DFT results

Calculations on MgLa2VO6 (R-3, no. 148) with HISS yield a maximum spin magnetic moment on a single atom of 0.843 μB.